{"compound": "decomposition of surface-bound H2 to 2 surface-bound hydrogen atoms on Ru(10-15) already carrying 11.8 O per nm²", "system": "supercell area of 1.35 nm²", "method": "rev-vdW-DF2", "remark": "not checked against measurements; the search may have missed a lower arrangement of the layer", "ΔrE for separately adsorbed species [eV]": 0.09}
{"compound": "decomposition of adsorbed cyclo[CH(O)CH2CH2CHCHCH] to adsorbed 1,3-cyclohexadiene and adsorbed O on Mo(110)", "system": "chd: 1,3-cyclohexadiene", "method": "rev-vdW-DF2", "remark": "not checked against measurements", "ΔrE for separately adsorbed species [eV]": -1.32}